Calculated properties

compound	case	theory	remark	log10 of the net turnover frequency in s⁻¹ at 150 °C, neglecting competing reactions	log10 of the net turnover frequency in s⁻¹ at 250 °C, neglecting competing reactions	log10 of the net turnover frequency in s⁻¹ at 350 °C, neglecting competing reactions	log10 of the net turnover frequency in s⁻¹ at 450 °C, neglecting competing reactions
OH-terminated 4H-SiC(0001) (one OH per surface Si atom)	reaction Ru(tmm)(CO)3 → Ru(tmm)(CO)2* + CO (Ru(tmm)(CO)3 = tricarbonyl(trimethylenemethane)ruthenium), in-plane cell area 0.98 nm², pressure of the gas 10 Pa	transition-state theory on r²SCAN+rVV10	this method missed its lab check on sticking probabilities; a higher saddle may lie on the way; on the hexagonally stacked one of this polytype's two terraces	-16.9	-13.7	-11.4	-9.8